At the rVV10 level, neutral interstitial Se (Seᵢ) in AsSbSe₃ in #62 (40-atom cell) shows a greatest distance moved by any host atom of 1.190 Å.